Calculated properties

DFT-r2SCAN run on amorphous InGaZnO4 of low density (5.24 g/cm³), O atom (bonded to 1 In, 1 Ga and 1 Zn; 3.10 Å from the defect) at interstitial H (charge +1; as a hydroxyl; nearest metals In at 2.6 Å, In at 2.7 Å, Ga at 3.0 Å, Ga at 3.1 Å and Zn at 3.1 Å) (remark: not checked against measurements; a learned potential made the glass; without the cell's charged background, about 0.2 eV higher per unit of positive charge; with the core hole its sign may differ) finished: initial-state oxygen 1s core-electron binding energy minus its mean value in the film without defects = 0.40 eV, initial-state O 1s core-level binding energy shift relative to the same atom in the defect-free structure = 0.10 eV